With DFT (r2SCAN), we obtain for Fe4PdRh3 in P4/nmm, tetragonal a volume of 13.5 Å³/atom.
Calculations on Fe6GaIn3MnO18Ti in Pnn2, orthorhombic with r²SCAN+U yield a bulk modulus of 188 GPa.
Calculations on Al3N4Y in Cmc2_1, orthorhombic with DFT (r2SCAN) yield a volume of 11.3 Å³/atom.
Calculations on V3SiC2 in P63/mmc with DFT (r2SCAN) yield a density of 5.43 g/cm³, an energy above competing phases of 63 meV/atom, a cohesive energy of 6.22 eV/atom and a states at Fermi level of 0.64 per eV per atom.